Simulation summary

[r2SCAN-L] N4 Ta3 W1 (space group P-6m2, hexagonal): atomic volume = 11 Å^3/atom
[optPBE-vdW] Hf2Zr2Se5Te3 (space group Pm): average DOS within approximately ±0.4 eV of the Fermi level = 0.208 states/eV per atom